Simulation summary

uncovered monoclinic HfO2 (-111), ligand transfer O* + BF3 → O-BF2* + F*, which hands F to a top Hf atom (originally bonded to 6 O), lateral cell area of 1.31 nm² | r²SCAN+rVV10 (remark: the saddle covers only a later part of the step) | qTS(Hf) of the reacting atom (Bader): 2.77 e | qTS(O) of the reacting atom (Bader): -1.54 e | qTS(B) of the reacting atom (Bader): 2.49 e | qTS(F) of the reacting atom (Bader): -0.74 e